DFT results

HSE06 run on vacant O site with H introduced at the defect near the boundary between Si4O5N2 and (001)-oriented Si, 4.7 angstroms inside the Si4O5N2 (amorphous) from interface 1 (remark: one site in one model; not checked against measurements) finished: EB for H relative to H_i 4.3 Å into a-Si4O5N2 (EF at Si midgap, EB > 0 bound) = 1.98 eV, EB for H relative to H_i 4.3 Å into a-Si4O5N2 (EF at Si CBM, EB > 0 bound) = 1.60 eV